Simulation summary

Crystal  Symmetry  Case  Theory  Result
MgZr3N4  #221  -  r2SCAN  net magnetic moment μ 0.00 μB per atom
cubic double perovskite NaBa2OsO6  -  (1 1 0) slab  r2SCAN  E_vac − E_F 4.00 eV
tetragonal strontium tungstate  -  -  r2SCAN  mean atomic volume 14.7 Å^3/atom
MgHgZn2Te4  #121  -  HSE06  theoretical E_g 1.88 eV